Crystal & System & Theory & Remark & Isotropic part of the nitrogen-14 hyperfine tensor [MHz] & Dipolar hyperfine coupling T of ¹⁴N (A∥ = A_iso + 2T) [MHz] & Quadrupolar coupling constant CQ for nitrogen-14 [MHz] & ∫(ρ↑ − ρ↓) dV over the atom's Voronoi cell [electrons] \\
\hline
AlN & germanium–boron defect pair (Ge_Al–B_Al), charge 0, spin 1/2, about C1 symmetry, nucleus: N with 1 B at 1.58 Å, 2 Al at 1.93 to 1.95 Å and 1 Ge at 2.08 Å, 2.08 Å from the atom with the most spin & DD-PBE0 on HSE06 geometries & this charge is never the stable one & 97.1 & 10.5 & -1.15 & 0.212 \\